First-principles data

PuCo2 (Fd-3m) | v2-sregTM (remark: doubtful) | net moment 1.06 μB per atom
Zr5FeZn4 (P4/mmm, tetragonal) | DFT-LDA | bulk modulus 134 GPa
C8H8BrNSe2 (P21, monoclinic) | HISS | mean electron mass 2.33 electron masses
SrFe2Se6 (P-31m, trigonal), at 1.5 GPa | GGA-PBEsol (remark: doubtful: the cells may differ in a second way, such as a distortion that only some of them made, so their differences needn't come from the stated change) | change in volume -6.574 %
TiNb6C2N5 (Imm2, orthorhombic) | SevenNet-0 (machine-learned potential) | energy of formation -0.93 eV per atom
Si5Te6 (C2/m, monoclinic) | r²SCAN | mean distance from the Te site to its 5 nearest neighbours 2.849 Å
Co5Pd2Ni5 (C2/m), -1% biaxial strain in the (010) plane | PET-OMat-S (machine-learned potential) | volume 11.5 Å³ per atom
WMn2InB4 (Pmmm, orthorhombic) | HSE | computed band gap 0.00 eV
Ta4MoFe3 (I4/mmm, tetragonal) | MACE-MPA-0 (machine-learned potential) | elastic constant C44 74.29 GPa | Poisson's ratio (Hill average) 0.334 | longitudinal speed of sound in a polycrystal 4.953 km/s | transverse speed of sound in a polycrystal 2.474 km/s | elastic Debye temperature 334.5 K
CClN (I4mm, tetragonal) | TASK | mean electron mass 1.44 electron masses
Pb2CdS3 (Amm2, orthorhombic) | r²SCAN | energy of formation -0.59 eV per atom
Ba2Mg4CoPt (Amm2, orthorhombic), ordering with Amm2 symmetry, 44% of pairs unlike | MACE-MPA-0 (machine-learned potential) | volume 26.9 Å³ per atom